At the MS2 level, La2RuScSe6 [#225] (1 GPa) (remark: doubtful) shows a spin polarisation near the Fermi level of -67.60 % and a largest spin moment on one atom of 0.648 μB.